Computed values

TiMo2Ge6 in C222, Al substituting for Ge (next to 5 Ge, 2 Mo and 3 Ti), 1 in 24 by r2SCAN => cell length a 4.886 Å, b 8.425 Å, cell length c 6.670 Å, mean distance between the dopant and its 10 nearest neighbours 2.733 Å, change in cell volume per atom -0.067 %
PdCu4Zn5, (110) film, about 8 Å thick, with Cd for the outermost Zn by HSE06 (remark: doubtful) => DOS within ~0.2 eV of EF 0.305 states/eV per atom